{"formula": "V at the Σ5 (210)[001] symmetric tilt grain boundary in fcc Cu", "case": "one solute atom per 0.86 nm²", "xc": "RPBE", "remark": "only its sign in r2SCAN was checked against measurements", "solute-induced change in the work of separation per solute atom in the Rice-Wang model, lowest-energy site on either fracture surface (negative = embrittling) [eV]": -0.04}